First-principles data

crystal	case	theory	remark	result
cubic boron monophosphide	substitutional Pd impurity at the B site (Pd<sub>B</sub>)	r2SCAN with HSE06 band edges	-	ZPL (e⁻ capture at q = +1) 1.11 eV; reorganization energy for electron capture by the q = +1 defect 0.12 eV; mean phonon energy of the q → q − 1 electron-capture transition with q = +1 58 meV; lower limit of the Huang-Rhys parameter for electron capture at q = +1 2.1; classical ΔE<sub>b</sub> for nonradiative electron capture at charge +1 1.99 eV; emission bandwidth at room temperature for electron capture by a center of charge +1 0.22 eV
bare Al(111)	ordered monolayer of the thiol C8H18S (R-SH → RS* + ½ H2, R = octyl), 3.63 molecules per nm², 1 per cell	rev-vdW-DF2	this kind of calculation missed its lab check; such tilts were far too large	inclination of the molecular tails to the surface normal 49 deg